{"formula": "CoNiAs", "sg": "F-43m, no. 216", "xc": "TPSS", "remark": "doubtful: it includes the strain energy of another functional's geometry", "enthalpy of formation [eV/atom]": -0.1}
{"formula": "Nb2TiN3", "sg": "Immm", "case": "+3% biaxial strain in the (100) plane", "xc": "PBEsol", "electronic density of states near the Fermi level (within about 0.2 eV) [states/eV per atom]": 0.447, "total energy per atom referenced to zero strain [meV per atom]": 30.75, "average in-plane stress (σ_xx + σ_yy)/2 (tensile > 0) [GPa]": 15.85}
{"formula": "Mg₂SnTe₄", "sg": "I-42m, no. 121", "xc": "RS-DDH", "calculated E_g (direct) [eV]": 2.132}
{"formula": "Sr₃MnO", "sg": "Pm-3m, no. 221", "xc": "PBEsol", "remark": "doubtful", "spin polarization around the Fermi energy [%]": -45.39}
{"formula": "C₈H₂₈F₆N₂O₄V₂", "sg": "P-1, no. 2", "case": "at 0.5 GPa", "xc": "DD-r2SCANH", "net magnetization [μB/atom]": 0.0}
{"formula": "NaDySSe", "sg": "R3m", "xc": "SevenNet-0 (machine-learned potential)", "arithmetic mean of the Voigt and Reuss shear moduli [GPa]": 22.34, "modulus of elasticity (Hill average) [GPa]": 56.72, "elastic tensor component C11 [GPa]": 87.24, "elastic tensor component C12 [GPa]": 29.26, "elastic tensor component C13 [GPa]": 22.25, "elastic tensor component C33 [GPa]": 56.90}
{"formula": "C₂H₆Zn", "sg": "P2₁/c, no. 14", "xc": "PET-OMat-S+D3(BJ) (machine-learned potential)", "lowest optical-branch frequency at the BZ center (negative for an imaginary mode) [1/cm]": 59.41}
{"formula": "HfZrSi₂O₈", "sg": "Cm, no. 8", "xc": "r²SCAN", "mean bond length between the Si site and its 6 nearest neighbours [angstrom]": 1.917}
{"formula": "Mg₄Cd₄Te₃SSe₄", "sg": "P1, no. 1", "xc": "r²SCAN", "ρ_calc [g/cc]": 5.578, "nearest-neighbor distance averaged over all atoms [angstrom]": 2.731, "a [angstrom]": 7.055, "b [angstrom]": 8.107, "lattice constant c [angstrom]": 8.144, "mean bond length between the Cd site and its 6 nearest neighbours [angstrom]": 2.923}
{"formula": "Rb₂HgSe₂", "sg": "C2/m, no. 12", "xc": "HSE06", "calculated E_g (direct) [eV]": 2.389, "orientationally averaged effective hole mass (harmonic average) [m_0]": 1.032}
{"formula": "Ti₂WSn", "sg": "Cmcm, no. 63", "xc": "MACE-MPA-0 (machine-learned potential)", "arithmetic mean of the Voigt and Reuss shear moduli [GPa]": 66.50, "modulus of elasticity (Hill average) [GPa]": 176.1, "Poisson's ratio (Voigt–Reuss–Hill average)": 0.324, "polycrystalline longitudinal sound velocity [km s⁻¹]": 5.114, "polycrystalline shear wave velocity [km s⁻¹]": 2.609, "Θ_D (elastic) [K]": 339.0}
{"formula": "CaNb₂In₄", "sg": "I4/mmm, no. 139", "xc": "r²SCAN", "elastic tensor component C33 [GPa]": 173.7, "elastic tensor component C44 [GPa]": 55.72, "Poisson's ratio (Voigt–Reuss–Hill average)": 0.261, "polycrystalline longitudinal sound velocity [km s⁻¹]": 4.714, "polycrystalline shear wave velocity [km s⁻¹]": 2.681, "Θ_D (elastic) [K]": 315.3}
{"formula": "Ga3B5N7P", "sg": "P3m1", "xc": "LAK", "m_e* [m_0]": 0.90}
{"formula": "Rb₂Sc₂Bi₂S", "sg": "I4/mmm, no. 139", "xc": "LDA", "calculated electronic band gap [eV]": 0.0}
{"formula": "PbMgSe₂", "sg": "Cm, no. 8", "xc": "PET-OMat-S (machine-learned potential)", "arithmetic mean of the Voigt and Reuss shear moduli [GPa]": 27.19, "modulus of elasticity (Hill average) [GPa]": 69.21, "largest normal-mode wavenumber at the simulation cell's Brillouin-zone center [1/cm]": 220.7, "energy per atom referenced to the C2/m atomic arrangement [meV per atom]": -10.79, "Poisson's ratio (Voigt–Reuss–Hill average)": 0.273, "polycrystalline longitudinal sound velocity [km s⁻¹]": 3.700}
{"formula": "LaPdCuCd", "sg": "R3m, no. 160", "case": "in the LaPdCuZn lattice", "xc": "HISS+SOC", "electronic density of states near the Fermi level (within about 0.2 eV) [states/eV per atom]": 0.455, "Fermi-surface average of v_F [10⁵ m/s]": 6.127}